Computed values

ordered Ta0.5Nb0.5Ga (Pmc2_1) | r²SCAN | density of states at the Fermi level 0.18 per eV per atom
V3C (Pmmn) | r²SCAN | V 3d partial density of states at the Fermi level per eV per V atom 0.68 | C 2p partial density of states at the Fermi level per eV per C atom 0.054
RbMnRuCl6 (P312) | r²SCAN+U+rVV10 shifted to the HSE06 gap | computed optical absorption onset relative to Eg 0.08 eV | direct absorption edge (α = 10 μm⁻¹) 4.12 eV | α at 589 nm (direct transitions only) 3.3 per μm | theoretical maximum power conversion efficiency of a 0.5 μm thick solar cell from direct absorption 12.8 %
Li3CoMnO6 (C2) | HSE | computed direct gap Eg^dir 1.80 eV
Hf10RuSb5 (I422) | r²SCAN | average QTAIM atomic volume of Hf 17.1 Å3 | average QTAIM atomic volume of Ru 24.1 Å3 | average QTAIM atomic volume of Sb 28.3 Å3
NaH2I (Pmmn) | r²SCAN+rVV10 | E above hull 43 meV/atom | energy of cohesion 2.51 eV per atom | crystal density 2.61 g/cc | formation enthalpy with spin-orbit coupling -0.688 eV per atom
Ce2Co7B3 (P6/mmm) | r²SCAN | net spin moment 0.32 μB per atom
Na2AuBi (Cmcm) | r²SCAN shifted to the HSE06 gap + spin-orbit coupling | computed optical absorption onset relative to Eg 0.02 eV | direct absorption edge (α = 10 μm⁻¹) 0.73 eV | α at 589 nm (direct transitions only) 47 per μm | theoretical maximum power conversion efficiency of a 0.5 μm thick solar cell from direct absorption 9.4 %
triclinic magnesium pyroborate | r²SCAN | ΔHf -2.85 eV per atom
La2YGaC (P4/mmm) | r²SCAN | La 5d partial density of states at the Fermi level per eV per La atom 0.36 | La 4f partial density of states at the Fermi level per eV per La atom 0.055 | Y 4d partial density of states at the Fermi level per eV per Y atom 0.38 | Ga 4s partial density of states at the Fermi level per eV per Ga atom 0.007 | Ga 4p partial density of states at the Fermi level per eV per Ga atom 0.46 | C 2p partial density of states at the Fermi level per eV per C atom 0.33
NbNiCu (Imm2) | r²SCAN | real relative permittivity (n² − k²) at 633 nm 2.4 | imaginary permittivity ε″ at 633 nm 24
TiTaMoRh (F-43m) | r²SCAN | imaginary dielectric function ε2 (interband only) at 3 eV 24 | imaginary dielectric function ε2 (interband only) at 5 eV 15
Bi2MgAlO6 (P21/c) | r²SCAN | Bi 6s partial density of states at the Fermi level per eV per Bi atom 0.39 | Bi 6p partial density of states at the Fermi level per eV per Bi atom 0.025 | Al 3p partial density of states at the Fermi level per eV per Al atom 0.016 | O 2p partial density of states at the Fermi level per eV per O atom 0.51
CuAl2S4 (I-42m) | r²SCAN | density of states at the Fermi level 0.43 per eV per atom
NaCu2AsS4 (I-42m) | r²SCAN | ΔHf -0.47 eV per atom
SiAsS3 (C2/m) | r²SCAN+rVV10 | mh* (∥ b) 0.82 m_e | hole effective mass mh* at 41° from [100] 1.4 m_e | hole effective mass at 41 degrees from the direction perpendicular to the ab plane 3.0 m_e
Mg3Ta2O8 (Cmce) | r²SCAN | DOS effective mass md* of the conduction band 0.51 m_e | conduction-band effective DOS at 300 K 9.1e+18 per cm³ | energy separation to the next conduction band 0.37 eV | hole eff. mass 6.2 m_e | hole density-of-states effective mass 9.0 m_e | effective valence band density of states (300 K) 6.7e+20 per cm³
LaIrGeN (P4/nmm) | r²SCAN | lightness (L*) 63 | CIELAB red-green coordinate a* -1 | yellowness (b*) -6 | chroma C* 6
Ca3CdSe4 (P4/mmm) | r²SCAN+rVV10 | Vzz(Cd) -2.05 ×10²¹ V/m² | EFG asymmetry parameter η at the Cd site 0.00
Rb2InSnBr5 (Cmc2_1) | r²SCAN+rVV10 | computed direct band gap with SOC 1.86 eV
MgGa4Al4 (I4/mmm) | r²SCAN | volume per atom 17.1 Å³/atom
Ru4Ir5 (I4/mmm) | r²SCAN | average QTAIM atomic volume of Ru 12.8 Å3 | average QTAIM atomic volume of Ir 14.7 Å3
Sr4V2O4(Se2O5)(SeO3)4 (Fdd2) | r²SCAN | E above hull 0.0 meV/atom | energy of cohesion 4.69 eV per atom | crystal density 4.22 g/cc
YCu2ZnGa (Imm2) | r²SCAN | density of states at the Fermi level 0.54 per eV per atom